Crystal  Symmetry  Case  Theory  Result
WMoS4  -  neutral S-on-W antisite in a sheet, 24-atom cell  HSE  height between the outermost atoms 3.134 Å; mean outward shift of the defect site's first shell of neighbours 0.045 Å; largest shift of a host atom 0.095 Å
In$_4$P$_3$Sb  Amm2  Te incorporated on the Sb sublattice (TeSb), 1 of 4 replaced  MACE-MPA-0+D3(BJ) (machine-learned potential)  substitution energy -0.24 eV